Calculated properties

When intergranular diffusion of O along the Σ9 (221)[1-10] symmetric tilt boundary in bcc W is calculated with r2SCAN meta-GGA (remark: this method missed its lab check), the segregation energy referenced to the solute's lowest-energy site in bulk W (negative values favor segregation) is -3.53 eV.